Calculated properties

According to transition-state theory on ωB97M(2)//PBE0-D3(BJ), the gas-phase reaction Ir(thd)(C2H4)2 + H2 → IrH(C2H4)2 + Hthd (thd: 2,2,6,6-tetramethyl-3,5-heptanedionato) (remark: not checked against measurements; the saddle lies below the separated products; oxidative addition wasn't searched) has a log10 of the rate per molecule in s⁻¹ at a co-reactant partial pressure of 100 Pa and 200 °C of -9.6, a log10 of the rate per molecule in s⁻¹ at a co-reactant partial pressure of 100 Pa and 300 °C of -7.1 and a log10 of the rate per molecule in s⁻¹ at a co-reactant partial pressure of 100 Pa and 400 °C of -5.4.

At the transition-state theory on r2SCAN-D4//ωB97M-V level, the gas-phase reaction Co(acac)3 + H2O → Co(OH)(acac)2 + Hacac (acac: acetylacetonato) (remark: not checked against measurements; the saddle lies below the separated products; a ground state's spin is unsure; the products need a change of spin; the barrier from the reactants' complex may be much higher) shows a log10 of the rate per molecule in s⁻¹ at a co-reactant partial pressure of 100 Pa and 200 °C of -9.8, a log10 of the rate per molecule in s⁻¹ at a co-reactant partial pressure of 100 Pa and 300 °C of -7.6 and a log10 of the rate per molecule in s⁻¹ at a co-reactant partial pressure of 100 Pa and 400 °C of -6.0.

At the transition-state theory on PBE0-D3(BJ) level, the gas-phase reaction P(NMe2)3 + HF → PF(NMe2)2 + HNMe2 (remark: not checked against measurements; the barrier from the reactants' complex may be much higher) shows a log10 of the rate per molecule in s⁻¹ at a co-reactant partial pressure of 100 Pa and 200 °C of -4.6, a log10 of the rate per molecule in s⁻¹ at a co-reactant partial pressure of 100 Pa and 300 °C of -3.4 and a log10 of the rate per molecule in s⁻¹ at a co-reactant partial pressure of 100 Pa and 400 °C of -2.5.

According to transition-state theory on PBE0-D3(BJ), the gas-phase reaction Te(OiPr)2 + NH3 → Te(NH2)(OiPr) + iPrOH (remark: not checked against measurements; the barrier from the reactants' complex may be much higher) has a log10 of the rate per molecule in s⁻¹ at a co-reactant partial pressure of 100 Pa and 200 °C of -5.6, a log10 of the rate per molecule in s⁻¹ at a co-reactant partial pressure of 100 Pa and 300 °C of -4.2 and a log10 of the rate per molecule in s⁻¹ at a co-reactant partial pressure of 100 Pa and 400 °C of -3.3.

At the transition-state theory on r2SCAN-D4//PBE0-D3(BJ) level, the gas-phase reaction SiMe3(OMe) + HF → SiMe2F(OMe) + CH4 (remark: not checked against measurements; the barrier from the reactants' complex may be much higher) shows a log10 of the rate per molecule in s⁻¹ at a co-reactant partial pressure of 100 Pa and 200 °C of -9.9, a log10 of the rate per molecule in s⁻¹ at a co-reactant partial pressure of 100 Pa and 300 °C of -7.8 and a log10 of the rate per molecule in s⁻¹ at a co-reactant partial pressure of 100 Pa and 400 °C of -6.2.

At the transition-state theory on CCSD(T)//PBE0-D3(BJ) level, the gas-phase reaction Mo(OMe)6 + H2O → Mo(OH)(OMe)5 + MeOH (remark: not checked against measurements; the barrier from the reactants' complex may be much higher) shows a log10 of the rate per molecule in s⁻¹ at a co-reactant partial pressure of 100 Pa and 200 °C of -5.5, a log10 of the rate per molecule in s⁻¹ at a co-reactant partial pressure of 100 Pa and 300 °C of -4.3 and a log10 of the rate per molecule in s⁻¹ at a co-reactant partial pressure of 100 Pa and 400 °C of -3.4.

At the transition-state theory on ωB97M(2)//PBE0-D3(BJ) level, the gas-phase reaction SnBr4 + H2S → SnBr3(SH) + HBr (remark: not checked against measurements; the barrier from the reactants' complex may be much higher) shows a log10 of the rate per molecule in s⁻¹ at a co-reactant partial pressure of 100 Pa and 200 °C of -7.5, a log10 of the rate per molecule in s⁻¹ at a co-reactant partial pressure of 100 Pa and 300 °C of -5.6 and a log10 of the rate per molecule in s⁻¹ at a co-reactant partial pressure of 100 Pa and 400 °C of -4.2.

According to transition-state theory on r2SCAN-D4//PBE0-D3(BJ), the gas-phase reaction TeEt2 + H2O → TeEt(OH) + C2H6 (remark: not checked against measurements; the barrier from the reactants' complex may be much higher) has a log10 of the rate per molecule in s⁻¹ at a co-reactant partial pressure of 100 Pa and 200 °C of -23.5, a log10 of the rate per molecule in s⁻¹ at a co-reactant partial pressure of 100 Pa and 300 °C of -18.9 and a log10 of the rate per molecule in s⁻¹ at a co-reactant partial pressure of 100 Pa and 400 °C of -15.7.

At the transition-state theory on r2SCAN-D4//PBE0-D3(BJ) level, the gas-phase reaction Mo(OiPr)6 + NH3 → Mo(NH2)(OiPr)5 + iPrOH (remark: not checked against measurements; the barrier from the reactants' complex may be much higher) shows a log10 of the rate per molecule in s⁻¹ at a co-reactant partial pressure of 100 Pa and 200 °C of -9.3, a log10 of the rate per molecule in s⁻¹ at a co-reactant partial pressure of 100 Pa and 300 °C of -7.5 and a log10 of the rate per molecule in s⁻¹ at a co-reactant partial pressure of 100 Pa and 400 °C of -6.2.